- PbSnSSe (P2/m), neutral Pb vacancy (next to 4 S and 2 Se), 32-atom cell: r2SCAN meta-GGA avg. 1NN radial relaxation around the defect (+ outward, − inward) 0.088 Å, largest atomic shift in the host crystal 0.217 Å
- La2Ag3CuSn4 (P-4m2), neutral V_Sn center (site 3 of 3), 30-atom cell, chemical potentials of the pure elements: PET-OMAD-S (machine-learned potential) formation energy 1.14 eV
- MgSc2In (Pmmm), (1 1 0) surface plane, t_film = 10.3 Å: vdW-DF-cx (remark: doubtful: it includes the strain energy of another functional's geometry) surface formation energy 1.34 J m-2
- La5Pb2O12 (C2/m): HSE12 volume per atom 16.2 Å³/atom